Computed values

| Formula | Space group | System | Theory | Result |
|---|---|---|---|---|
| CaLaAg2Pb2 | P-3m1 | - | PBEsol | atomic volume 25.5 Å3/atom |
| alpha-O | - | external pressure of 4.5 GPa | rVV10 | electron effective mass m* 1.64 m0 |
| In3As2Sb | Immm | +1% (001) biaxial strain | HSE06 | theoretical band-gap energy 0.00 eV |
| Al3SbAs2 | P-3m1 | P-3m1 ordered phase, 17% dissimilar pairs | SevenNet-0 (machine-learned potential) | formation energy -0.15 eV atom⁻¹ |